Simulation summary

(0001) trigonal Zn8Ti6V6N9 surface (P-3); DFT-r2SCAN; work function Φ 4.33 eV
(102) orthorhombic WIr surface (Pnma); DFT-r2SCAN; work function Φ 4.77 eV
(0001) hexagonal WNi2P4 surface (P-6m2), NM calculation; DFT-r2SCAN; work function Φ 5.54 eV
ReRu2Ir (Cmcm), (001) surface; DFT-r2SCAN; work function Φ 5.29 eV
(211) cubic Ca3ZnO surface (Pm-3m); DFT-PBEsol; work function Φ 2.80 eV
(010) orthorhombic NbW2B surface (Cmcm); DFT-PBEsol; work function Φ 5.09 eV
(110) tetragonal LaFe9Si4 surface (I4/mcm); DFT-r2SCAN; work function Φ 3.46 eV
Mg2Zr3N5 (I4/mmm), (110) surface; DFT-r2SCAN; work function Φ 2.52 eV
NbSiBi (P4/nmm), (001) surface; DFT-r2SCAN; work function Φ 4.60 eV
V3Re2Os2Al (I4/mmm), (118) surface; DFT-r2SCAN; work function Φ 4.97 eV
(010) orthorhombic Ni3Sn surface (Pmmn), NM calculation; DFT-r2SCAN; work function Φ 4.79 eV
Zr12Ge5C8 (P-62m), (0001) surface; DFT-r2SCAN; work function Φ 4.89 eV
(010) orthorhombic Rh5Zn2In5 surface (Pmn21); r²SCAN+rVV10; work function Φ 4.59 eV
(01-18) rhombohedral CaTa2N2 surface (R-3m); DFT-r2SCAN; work function Φ 2.83 eV
A15 Mo3Al (Pm-3n), (111) surface; DFT-PBEsol; work function Φ 4.18 eV
K5Ir8B8 (I4/mmm), (001) surface; r²SCAN+rVV10; work function Φ 2.74 eV